Computed values

With rev-vdW-DF2, we obtain for the band of the Hf-O stretch of OH bonded to Hf (mixed with the motion of the slab's own bonds; the highest in wavenumber of 3 such; one mode per cell) at the reacting site before the step Hf-O-H* + SiH(NMe2)3 → Hf-O-SiH(NMe2)2* + HNMe2 (earlier: HfCl4 binds at O-H and loses Cl as HCl, then H2O replaces the grafted group's Cl with OH, releasing HCl (three times)) on α-cristobalite SiO2(101) with 4.9 single silanols per nm² (1.6 nm² cell) (remark: not checked against measurements; less sure, as it couples to atoms that were held) an IR band intensity per simulation cell (electric field along the surface normal) of 90 km/mol.